{"compound": "Ag2Mg2CO", "space_group": "R3m", "system": "N substitutional on C, ε_biaxial = -0.8%, strain plane (0001) in the ordered-cell basis, doping level 1/4", "method": "DFT-PBEsol", "DOS near E_F (about ±0.4 eV) [states/eV per atom]": 0.275}
{"compound": "gallium bismide (GaBi)", "space_group": "P4/nmm", "system": "Cd substitutional on Ga, 25% Cd-doped", "method": "DFT-PBE", "DOS near E_F (about ±0.4 eV) [states/eV per atom]": 0.467}
{"compound": "CdMg4SeTe4", "space_group": "R-3m", "method": "rev-vdW-DF2", "DOS near E_F (about ±0.4 eV) [states/eV per atom]": 0.212}
{"compound": "Si5C3", "space_group": "Pm", "method": "DFT-PBEsol", "DOS near E_F (about ±0.4 eV) [states/eV per atom]": 0.146}
{"compound": "Mg6HgSn", "space_group": "P4/mmm", "system": "Zn substitutional on Sn, 1 of 4 replaced", "method": "PW91", "DOS near E_F (about ±0.4 eV) [states/eV per atom]": 0.389}
{"compound": "CaHg", "space_group": "Cmmm", "system": "In substitutional on Hg, (110)-oriented, in-plane biaxial strain of +1%, 1 of 16 sites doped", "method": "vdW-DF-cx", "DOS near E_F (about ±0.4 eV) [states/eV per atom]": 0.589}
{"compound": "W2MoN3", "space_group": "Amm2", "system": "+1% biaxial strain in the (001) plane ({10-10} of the parent hexagonal lattice)", "method": "DFT (LDA)", "DOS near E_F (about ±0.4 eV) [states/eV per atom]": 0.539}
{"compound": "AgCuAl2", "space_group": "Pmmm", "system": "neutral missing Al atom, 32-site supercell", "method": "PBE+D3(BJ)", "DOS near E_F (about ±0.4 eV) [states/eV per atom]": 0.286}
{"compound": "PtPdSi2", "space_group": "Cc", "system": "Ga substitutional on Si (site 2 of 4), 12.5% Ga-doped", "method": "SCAN", "DOS near E_F (about ±0.4 eV) [states/eV per atom]": 0.235}
{"compound": "NbSi5C6", "space_group": "P3m1", "system": "P substituting for C (site 4 of 6), 1 in 24", "method": "DFT-PBE", "DOS near E_F (about ±0.4 eV) [states/eV per atom]": 0.219}
{"compound": "ordered Sn0.5Ge0.125Si0.375", "space_group": "R3m", "system": "B substitutional on Si (next to 3 Ge and 1 Si), (0001)-oriented, in-plane biaxial strain of +1%, 1 of 12 sites doped", "method": "DFT-PBEsol", "DOS near E_F (about ±0.4 eV) [states/eV per atom]": 0.175}
{"compound": "NbWS4", "space_group": "P-6m2", "system": "neutral W-on-Nb antisite, 24-atom cell", "method": "GFN1-xTB (tight binding)", "DOS near E_F (about ±0.4 eV) [states/eV per atom]": 0.388}
{"compound": "GaAlAsBi", "space_group": "R3m", "method": "DFT-r2SCAN", "DOS near E_F (about ±0.4 eV) [states/eV per atom]": 0.057}
{"compound": "NaPd3O4", "space_group": "Pm-3n", "method": "DFT-r2SCAN", "remark": "doubtful", "DOS near E_F (about ±0.4 eV) [states/eV per atom]": 0.387}
{"compound": "HfTiGe2Si2", "space_group": "F222", "system": "Sc substituting for Hf, 25% Sc", "method": "r²SCAN+D3(BJ)-ATM", "DOS near E_F (about ±0.4 eV) [states/eV per atom]": 0.351}
{"compound": "Li4MgHg2Ge", "space_group": "R3m", "system": "Ag substitutional on Hg (8-fold site), 1 of 8 replaced", "method": "DFT-r2SCAN", "DOS near E_F (about ±0.4 eV) [states/eV per atom]": 0.228}